DD-RSH-CAM run on monoclinic ZrO2, interstitial K (remark: further charges may be stable) finished: zero-phonon line for hole capture in charge state 0 = 5.46 eV, reorganisation energy λ for hole capture by a centre of charge 0 = 0.74 eV, luminescence band maximum for radiative capture of a hole by the defect with charge 0 = 4.72 eV, FWHM at 300 K of the luminescence from hole capture by a centre of charge 0 = 0.58 eV